formula & symmetry & system & method & remark & result \\
\hline
sodium indate & R$\bar{3}$m & -2% uniaxial strain along [11-20] & DFT (PBEsol) & doubtful & hole mass (harmonic mean over directions) 1.405 m_e \\
ScGaMgO$_4$ & Imma & - & DFT (PBEsol) & doubtful & hole mass (harmonic mean over directions) 1.108 m_e \\
TiHf$_2$S$_6$ & C2/m & +1% biaxial strain in the (001) plane & PBE+D3(BJ) & - & hole mass (harmonic mean over directions) 0.563 m_e; energy relative to the unstrained cell 1.971 meV/atom; mean in-plane stress, positive in tension 1.667 GPa \\
ordered Sc$_{0.5}$Al$_{0.5}$N & P4/mmm & -1.6% biaxial strain in the (110) plane & WC & - & hole mass (harmonic mean over directions) 0.265 m_e \\
HfSnS$_4$ & P$\bar{3}$m1 & - & rev-vdW-DF2 & - & hole mass (harmonic mean over directions) 0.751 m_e \\
ordered GaSe$_{0.75}$S$_{0.25}$ & P3m1 & -4.5% biaxial strain in the (0001) plane & rev-vdW-DF2 & - & hole mass (harmonic mean over directions) 0.367 m_e; energy relative to the unstrained cell 39.66 meV/atom; mean in-plane stress, positive in tension -6.189 GPa \\
TaScSn$_2$O$_6$ & Fm$\bar{3}$m & - & WC & - & hole mass (harmonic mean over directions) 0.374 m_e \\
In$_2$GaAlS$_6$ & No. 8 & - & DFT (PBE) & - & hole mass (harmonic mean over directions) 1.218 m_e \\
Ge2Bi2STe4 & Cm & - & DFT (r2SCAN) & - & hole mass (harmonic mean over directions) 0.336 m_e \\
BiSbTe$_3$ & - & atomically thin sheet & DFT (PBEsol) & doubtful & hole mass (harmonic mean over directions) 0.252 m_e \\
BeLa2Sb2Te & P-6m2 & at 3 GPa & r²SCAN+SOC & - & hole mass (harmonic mean over directions) 0.397 m_e \\
AgNaH$_2$O$_2$ & Pma2 & +1.2% biaxial strain in the (010) plane & DFT (PBEsol) & doubtful & hole mass (harmonic mean over directions) 2.444 m_e \\
PaYO$_4$ & I4$_1$/amd & +4.5% biaxial strain in the (001) plane & DFT (PBEsol) & - & hole mass (harmonic mean over directions) 1.106 m_e; energy relative to the unstrained cell 65.05 meV/atom; mean in-plane stress, positive in tension 17.23 GPa \\
BiPb$_2$ScO$_6$ & Fm$\bar{3}$m & on the lattice of ScPb2TaO6 & DFT (PBE) & doubtful & hole mass (harmonic mean over directions) 1.538 m_e \\
HgMg3S2Se2 & P3m1 & - & DFT (PBE) & - & hole mass (harmonic mean over directions) 0.423 m_e \\
theta-Al2O3 & C2/m & -1% uniaxial strain along [001] & mBJ & - & hole mass (harmonic mean over directions) 3.917 m_e \\
SnSi$_2$O$_6$ & C222 & on the lattice of GeSi2O6 & DFT (PBE) & doubtful & hole mass (harmonic mean over directions) 2.135 m_e \\
alpha-silicon nitride & P31c & - & DFT (LDA) & - & hole mass (harmonic mean over directions) 1.357 m_e \\
calcite-type gallium borate & R$\bar{3}$c & - & DFT (r2SCAN) & doubtful & hole mass (harmonic mean over directions) 1.419 m_e \\
Sn$_3$HfO$_8$ & Pmm2 & - & DFT (PBE) & doubtful & hole mass (harmonic mean over directions) 2.342 m_e \\
Al$_3$PAs$_2$ & P3m1 & - & PBE+D3 & - & hole mass (harmonic mean over directions) 0.270 m_e \\
GaInSSe & P3m1 & +3% biaxial strain in the (0001) plane, other dimensions held & GLLB-SC & - & hole mass (harmonic mean over directions) 0.304 m_e \\
SnGeO4 & I41md & -1.5% biaxial strain in the (001) plane & revPBE+D3 & - & hole mass (harmonic mean over directions) 1.416 m_e; energy relative to the unstrained cell 4.429 meV/atom; mean in-plane stress, positive in tension -4.261 GPa \\
PbCs$_2$Se$_3$ & C2/m & - & DFT (r2SCAN) & doubtful & hole mass (harmonic mean over directions) 0.651 m_e \\
Hf$_2$ScKO$_6$ & Amm2 & at 2.5 GPa & AM05 & - & hole mass (harmonic mean over directions) 1.742 m_e \\
ordered GeS$_{0.25}$Se$_{0.75}$ & Pm & -1% biaxial strain in the (001) plane & rev-vdW-DF2 & doubtful: the k-points may have missed a band edge, or a crossing of bands & hole mass (harmonic mean over directions) 0.604 m_e \\
AgLuH$_2$F$_2$ & R3m & - & PBE+D3(BJ) & - & hole mass (harmonic mean over directions) 0.551 m_e \\
ordered Ge$_{0.5}$Si$_{0.5}$O$_2$ & C222$_1$ & +1% uniaxial strain along [001] & DFT (PBE) & - & hole mass (harmonic mean over directions) 2.578 m_e \\
HfSn3S8 & R-3m & - & PW91 & - & hole mass (harmonic mean over directions) 1.046 m_e \\
ordered Cd$_{0.25}$Zn$_{0.75}$O & Pm & +1.5% biaxial strain in the (001) plane & DFT (PBE) & doubtful: the gap is so narrow that the bands may be inverted & hole mass (harmonic mean over directions) 0.207 m_e \\
WTeMo$_2$O$_{12}$ & I4mm & - & DFT (PBE) & doubtful & hole mass (harmonic mean over directions) 1.585 m_e \\
α-PbO2-type SnO2 & Pbcn & - & r²SCAN+rVV10 & doubtful & hole mass (harmonic mean over directions) 2.186 m_e \\